First-principles data

Calculations on MgInSb in No. 62 with r2SCAN+rVV10 yield a b-axis hole effective mass of 0.11 m_e, an effective hole mass parallel to a of 0.92 m_e and a hole effective mass along the c axis of 0.96 m_e.